Computed values

optB86b-vdW run on Nb5Se2 (space group I4/mmm) finished: exfoliation energy (E_exf) = 33.6 meV/Å^2, ionisation energy of a free-standing layer = 4.22 eV, total magnetic moment per area of an isolated single layer = 0 μB per nm², computed Eg(monolayer) − Eg(bulk) = 0.00 eV, ΔE_vac across an isolated layer = 0.00 eV
optB86b-vdW run on InGeSe (space group No. 166) finished: exfoliation energy (E_exf) = 19.4 meV/Å^2, ionisation energy of a free-standing layer = 5.64 eV, total magnetic moment per area of an isolated single layer = 0 μB per nm², computed monolayer Eg,dir − Eg = 0.00 eV, computed Eg(monolayer) − Eg(bulk) = 0.708 eV
r²SCAN+rVV10 run on TmCoCl (space group No. 164) (remark: 4f levels left out) finished: exfoliation energy (E_exf) = 14.4 meV/Å^2, ionisation energy of a free-standing layer = 4.264 eV, computed Eg(monolayer) − Eg(bulk) = 0.00 eV, ΔE_vac across an isolated layer = 0.00 eV
r²SCAN+rVV10 run on GdCuBr (space group No. 164) finished: exfoliation energy (E_exf) = 13.8 meV/Å^2, ionisation energy of a free-standing layer = 4.501 eV, total magnetic moment per area of an isolated single layer = 0 μB per nm², computed Eg(monolayer) − Eg(bulk) = 0.00 eV, ΔE_vac across an isolated layer = 0.00 eV
vdW-DF-cx run on SbSe2 (space group C2/m) finished: exfoliation energy (E_exf) = 26.7 meV/Å^2